Ga diffusion along the Σ11 (113)[1-10] symmetric tilt grain boundary in fcc Ir
functional: RPBE
remark: the same calculation in r2SCAN missed its lab check
migration barrier of the Ga_Ir–V_Ir complex in the [1-10] direction: 1.39 eV
migration barrier of the Ga_Ir–V_Ir complex in the [33-2] direction: 2.45 eV